Computed values

We ran DFT-r2SCAN on an O atom (bonded to 3 Ga; 3.86 Å from the defect) at an O vacancy holding one H (charge +1; as H on metal; the missing O was bonded to 3 Ga; nearest metals Ga at 1.8 Å, Ga at 2.0 Å, Ga at 2.3 Å, Ga at 3.1 Å and Ga at 3.2 Å) in amorphous Ga₂O₃ (a-Ga₂O₃) (remark: not checked against measurements; a learned potential made the glass; without the cell's charged background, about 0.2 eV higher per unit of positive charge; with the core hole its sign may differ) and found that its O 1s BE shift (initial state only) vs. mean O BE of the defect-free film is 0.25 eV and its initial-state oxygen 1s core-electron binding energy minus that of the same atom without the defect is 0.43 eV. When HfO₂:Si (Pca2₁, Si on 6.25% of cation sites) ((001) film at -3% biaxial strain, one quasi-random Hf30Si2O64 cell) is calculated with DFT-PBEsol (remark: not checked against measurements), the direction-averaged clamped-strain static permittivity is 20.8, the clamped out-of-plane dielectric constant of the film (static) is 23.1, the average high-frequency dielectric constant ε∞ is 5.09, the static dielectric constant for E ∥ a (long axis), clamped cell is 18.4, the static dielectric tensor component ε22 at constant strain is 20.8 and the ε33^S (static, polar axis c) is 23.1. When a single Mo adatom on Si(111), with one CH3 on each top Si atom (unreacted with the surface) is calculated with r2SCAN+rVV10 (remark: this method missed its lab check; an atom lies within the surface), the −E_ads, relative to the free atom (positive for stable adsorption) is 1.86 eV. We ran LAK on r2SCAN geometries on an O atom (bonded to 2 In and 1 Ga at 1.83 to 2.12 Å) in melt-quenched amorphous InGaZnO₄ (quench rate 270 K/ps) (defect-free, quenched sample 2) (remark: such values missed their lab check; a learned potential made the glass) and found that its oxygen-17 quadrupolar coupling C_Q is 4.25 MHz. We ran r2SCAN-D4//ωB97X-D3(BJ) on gaseous MnI(CO)3 (name: tricarbonyliodomanganese) (remark: not checked against measurements; a ground state's spin is unsure) and found that its first adiabatic ionization energy is 8.25 eV and its EA (adiabatic) is 2.42 eV. We ran scalar-relativistic Hartree-Fock on a neutral Pd atom interacting with a neutral Cs atom in vacuum (lowest electronic state found, relative to the separate atoms) (remark: not checked against measurements) and found that its interaction energy at a separation of 1.4 Å is 47.47 eV, its interaction energy at a separation of 1.5 Å is 30.65 eV, its interaction energy at a separation of 1.6 Å is 19.73 eV, its interaction energy at a separation of 1.8 Å is 7.952 eV, its interaction energy at a separation of 2 Å is 3.069 eV and its interaction energy at a separation of 2.2 Å is 1.144 eV. We ran DFT-r2SCAN on an O atom (bonded to 3 In and 1 Zn; 3.26 Å from the defect) at an O vacancy (charge +2; the missing O was bonded to 3 In; nearest metals In at 2.2 Å, In at 2.4 Å, In at 2.6 Å, In at 3.2 Å and Zn at 3.3 Å) in non-crystalline In-Zn oxide of metal composition In:Zn = 2:1 (remark: not checked against measurements; a learned potential made the glass; without the cell's charged background, about 0.2 eV higher per unit of positive charge; with the core hole its sign may differ) and found that its O 1s BE shift (initial state only) vs. mean O BE of the defect-free film is 0.90 eV and its initial-state oxygen 1s core-electron binding energy minus that of the same atom without the defect is 0.18 eV. When an O atom (bonded to 1 Ga and 3 Zn at 1.83 to 2.19 Å) in In-Ga-Zn oxide (amorphous, 2:3:1 metal atomic ratio) (defect-free, quenched sample 2) is calculated with LAK on r2SCAN geometries (remark: such values missed their lab check; a learned potential made the glass; the sign means little, as η is near 1), the oxygen-17 quadrupolar coupling C_Q is -2.36 MHz. We ran HSE06 on r2SCAN+rVV10 geometries on polar orthorhombic Pca2₁ Hf₀.₅Zr₀.₅O₂ with Si on an Hf site paired with a vacant O site at the 180° domain wall on (010) (with the tetragonal pattern reversed and the polar layers in register, which is locally Pbca, cations ordered in planes that alternate along c, charge 0, defect at (0, 0, 0) and (0.25, -0.25, 0.25) of the non-polar parent's cell, 3-fold O site, one defect per 53 Å² of wall) (remark: not checked against measurements; the defect partly reverses its neighbours) and found that its defect–domain-wall binding energy (positive = attractive) is -0.027 eV and its abs(ΔE) between the two domains is 0.000 eV. We ran PBEsol ΔSCF on r2SCAN geometries on an Al atom (bonded to 3 O at 1.79 to 1.93 Å and 2 W at 2.62 to 2.73 Å; 2.1 Å into the amorphous Al2O3 from the electrode's outer plane) in a stack of W(110)/a-Al₂O₃/W(110) (+6.2 O/nm²) (remark: atoms' shifts narrowly missed their lab check; one small model of the interface; the stack has a lower, rebuilt form; the oxide's binding energies are probably too high) and found that its Al 2p BE (vs. EF, calibrated to one measured line) is 73.98 eV. When 2H-WSe₂ (P63/mmc) with a substitutional As_Se density of 6.7×10²⁰ cm⁻³ (2.08% of the Se sublattice) (bulk layered crystal, periodic array of neutral dopants, at the undoped r2SCAN+rVV10 lattice, no spin-orbit coupling) is calculated with TASK on r2SCAN+rVV10 geometries (remark: the same calculation in HSE06 missed its lab check), the m_opt,c of the pristine host under rigid-band hole doping to the same carrier concentration is 1.18 mₑ and the optical mass for E ⊥ c in the rigid-band model of the undoped crystal at matched hole density is 0.708 mₑ. We ran r2SCAN+rVV10 on Ti(NMe2)4 adsorbed on bare Ir(111) (coverage 0.98 per nm², intact) and found that its min. d(Ti–Ir), adsorbate Ti to surface Ir is 2.74 Å, its min. d(N–Ir), adsorbate N to surface Ir is 2.15 Å, its largest change in Ti-N bond length on adsorption is 0.134 Å, its largest change in C-N bond length on adsorption is 0.029 Å and its largest change in C-H bond length on adsorption is -0.015 Å. We ran transition-state theory on r2SCAN+rVV10 on MoCl5 adsorbed on a full inhibitor layer of ethanol (bound by EtOH → C2H5O* + ½ H2; 6.7 per nm²), less one molecule per cell, on bare TiN(100) (1.78 nm² cell, gas at 10 Pa) (remark: not checked against measurements; with estimated vibrations) and found that its log10 of the fractional coverage of physisorbed or chemisorbed intact molecules in equilibrium with the gas at 400 °C, not counting reactions is 0.0. We ran HSE06 on r2SCAN+rVV10 geometries on wurtzite-structure AlN with 8.33% of its cation sites occupied by Gd ((0001) film at -3% biaxial strain, one quasi-random Al44Gd4N48 cell, lowest unconstrained path found for polarization reversal in 48 formula units) (remark: not checked against measurements) and found that its energy barrier to polarisation reversal, ΔEb is 69.5 meV per formula unit. We ran r2SCAN+rVV10 on the reaction Ru(EtCp)2 → C14H17Ru* + H* (by C-H scission; Ru(EtCp)2 = bis(ethylcyclopentadienyl)ruthenium) at a full inhibitor layer of chlorotrimethylsilane (bound by SiMe3Cl → SiC3H8Cl* + ½ H2; 1.9 per nm²), less one molecule per cell, on bare Ru(0001) (1.57 nm² cell) (remark: an unconfirmed saddle; the inhibitors move aside, over an unknown barrier; the reference layer relaxed to a lower form) and found that its C–H distance between the reacting atoms in the transition state is 1.48 Å, its H–Ru distance between the reacting atoms in the transition state is 1.70 Å and its C–Ru distance between the reacting atoms in the transition state is 2.13 Å. When the reaction BuSH → SBu* + H* (by S-H scission; BuSH = butanethiol) on bare C54-TiSi2(001) (1.57 nm² cell) is calculated with RPBE//r2SCAN+rVV10 (remark: r2SCAN+rVV10 missed its lab check on barriers; the slab has a lower form), the transition-state energy relative to the adsorbed state is 0.32 eV and the transition-state energy relative to the separated reactants is 0.09 eV. When a Zn atom (bonded to 5 O; 3.67 Å from the defect) at an O vacancy holding one H (charge +1; as H on metal; the missing O was bonded to 2 Ga and 1 Zn; nearest metals Zn at 1.9 Å, Ga at 1.9 Å, Ga at 1.9 Å, Ga at 3.2 Å and Ga at 3.4 Å) in In-Ga-Zn oxide (amorphous, 1:1:4 metal atomic ratio) is calculated with DFT-r2SCAN (remark: not checked against measurements; a learned potential made the glass; without the cell's charged background, about 0.2 eV higher per unit of positive charge; with the core hole its sign may differ), the Zn 1s BE shift (initial state only) vs. mean Zn BE of the defect-free film is -0.41 eV and the initial-state zinc 1s core-electron binding energy minus that of the same atom without the defect is 0.04 eV. When Sr on Mg's site in MgO (Fm-3m) is calculated with r2SCAN with HSE06 band edges + a polaron self-interaction correction (remark: such peaks were too low in GaN), the free-to-bound emission peak (radiative electron capture, initial q = +1) is 5.13 eV. We ran PBE0-D3(BJ)//ωB97X-D3(BJ) on gaseous CF3CH=CHCF3 (name: (E)-1,1,1,4,4,4-hexafluoro-2-butene) and found that its vertical ionization energy is 11.81 eV and its first adiabatic ionization energy is 11.30 eV. We ran r2SCAN on HSE06 geometries on the N(Si) defect in zincblende Si₀.₅Ge₀.₅ (F4̄3m, #216) (an ordered alloy, charge 0, spin 1/2, about Td symmetry) and found that its sum of Ge atomic spin populations is 0.57 electrons, its sum of N atomic spin populations is 0.09 electrons and its sum of Si atomic spin populations is 0.34 electrons. We ran r2SCAN ΔSCF on the Zr(La) defect in hexagonal lanthanum oxide (charge +1, atom: O with 1 Zr at 2.24 Å, 4 La at 2.60 to 2.79 Å and 2 O at 2.76 to 2.81 Å, 2.2 Å from the defect) (remark: such values missed their lab check) and found that its ΔEB(O 1s) relative to the same site in the perfect lattice is 0.30 eV, its O 1s XPS chemical shift vs. the mean of all oxygen sites in the defect-free crystal is 0.04 eV, its initial-state contribution to the O 1s core-level shift relative to the same site in the perfect crystal is 0.25 eV and its final-state contribution to the O 1s core-level shift relative to the same site in the perfect crystal is 0.05 eV. When tetragonal ZrO₂ in P42/nmc with Si on 12.5% of cation sites, dopants filling adjacent cation planes in sequence, normal to b of the polar phase (stress-free, Zr28Si4O64 cell) is calculated with r2SCAN+rVV10, the effective coordination number of silicon is 4.0, the mean Si bond length is 1.665 Å, the effective coordination number of zirconium is 6.9, the mean Zr bond length is 2.159 Å, the effective coordination number of oxygen is 2.8 and the mean O bond length is 2.027 Å. We ran LDA on r2SCAN+rVV10 geometries on substitutional Mg on the Al site with a paired N vacancy at the 180° domain boundary on the (101̄0) plane in wurtzite AlN (the zigzag inversion boundary IDB*, charge +2, defect at (0.333, 0.667, 0) and (-0.333, 0.333, 0) of the non-polar parent's cell, one defect per 93 Å² of wall, wall moving held flat) (remark: not checked against measurements; uncorrected for its images' field, which can attract the wall) and found that its Ea for domain-wall motion past the defect (overall, easy direction) is 3.560 eV and its overall energy barrier for the domain wall to pass the defect, harder direction is 3.797 eV. When gaseous CS2 (name: carbon disulfide) is calculated with PBE0-D3(BJ)//ωB97X-D3(BJ) (remark: not checked against measurements), the EA (adiabatic) is 0.51 eV and the vertical detachment energy of the anion is 1.37 eV. When the gas-phase dissociative ionization e⁻ + SiCl(OMe)2 → Si(OMe)2⁺ + Cl + 2 e⁻ is calculated with CCSD(T)//ωB97X-D3(BJ) (remark: not checked against measurements), the Eth (thermochemical, 0 K) is 11.27 eV. We ran r2SCAN-D4//PBE0-D3(BJ) on the gas-phase reaction SiHMe3 + HF → SiHMe2F + CH4 (remark: not checked against measurements; the barrier from the reactants' complex may be much higher) and found that its ΔH^‡ at 298 K for one step, referenced to isolated reactants is 128.8 kJ mol⁻¹. We ran transition-state theory on rev-vdW-DF2//r2SCAN+rVV10 on the reaction BuSH → SBu* + H* (by S-H scission; BuSH = butanethiol) on a-MoO₃ surface (4.1 OH nm⁻²) representing the native oxide of molybdenum (1.46 nm² cell, gas at 10 Pa) (remark: this method missed its lab check on sticking probabilities; an upper limit; from a constrained structure, not a true saddle; one patch of a glass that a learned potential made; other bonds change too; the product can fall back, so it assumes a further step that takes 1 s; with estimated vibrations) and found that its log10 of the site-normalized net reaction rate in s⁻¹ at 150 °C, with competing channels neglected is -15.6, its log10 of the site-normalized net reaction rate in s⁻¹ at 250 °C, with competing channels neglected is -15.4, its log10 of the site-normalized net reaction rate in s⁻¹ at 350 °C, with competing channels neglected is -15.2 and its log10 of the site-normalized net reaction rate in s⁻¹ at 450 °C, with competing channels neglected is -15.1. We ran DFT-r2SCAN on the V(Al) defect in corundum (alumina) (net spin 2 μB at charge +1 and 3 μB at charge 0, in a metastable form at charge +1) (remark: may be a broken-symmetry spin state; the spin is unsure; such barriers missed their lab check, and real ones can be far lower) and found that its classical barrier for hole capture at charge state 0 (configuration-coordinate diagram) is 0.06 eV and its Marcus barrier height for hole trapping at the defect with charge 0 is 0.06 eV. When a C atom (in C5MoO5; bonded to O and Mo; one of 3 alike) of the adsorbed product of the step Mo(CO)6 → Mo(CO)5* + CO* on bare Cu(111) (coverage 1.14 per nm²) is calculated with PBEsol ΔSCF on r2SCAN+rVV10 geometries (remark: its lab check passed, but had no case like this; the product may have lower forms), the C 1s BE (vs. EF, one-point calibration to experiment) is 286.07 eV. We ran DFT-HSE06 on near-interfacial V_O defect containing 2 added H atoms, a-Al₂O₃ on a-InGaZn₄O₇ (6.4 Å into the amorphous InGaZn4O7 from interface 1) (remark: one site in one model) and found that its net magnetic moment (spin only) in charge state +1 is 1 Bohr magnetons and its largest Hirshfeld-projected spin on any one atom, an In atom, charge state +1 is 0.32 Bohr magnetons. We ran DFT-r2SCAN on P substituting for Co at the coincidence interface of Si-terminated CoSi2(111) with N-terminated WC-type TaN(0001) (most stable site, one solute atom per 0.86 nm², matched at 7:12 surface cells, rotated by 10.9°, TaN strained by -2.2% and -2.2%) (remark: an idealized interface, with no sites tried inside the TaN; a lower structure may exist; the clean interface may be only metastable) and found that its solute-to-nearest-Si distance for the P solute is 2.32 Å, its solute-to-nearest-N distance for the P solute is 2.71 Å, its Bader charge on the P solute atom is -1.63 e and its phosphorus solute atomic volume from Voronoi analysis is 13.3 Å3. We ran PBEsol (partly with r2SCAN force constants) + T-matrix and Boltzmann transport on Pb on C's site in 4H-SiC (P63mc) (4H polytype, hexagonal (h) C site, neutral, 1e20 defects/cm³) (remark: the same calculation in r2SCAN missed its lab check; from a small supercell, whose images affect the defect strongly) and found that its ⟨τph-def⁻¹⟩ at 2 THz is 17 ns⁻¹, its ⟨τph-def⁻¹⟩ at 3 THz is 1000 ns⁻¹, its ⟨τph-def⁻¹⟩ at 4 THz is 72 ns⁻¹, its ⟨τph-def⁻¹⟩ at 6 THz is 47 ns⁻¹, its ⟨τph-def⁻¹⟩ at 8 THz is 130 ns⁻¹ and its ⟨τph-def⁻¹⟩ at 12 THz is 120 ns⁻¹.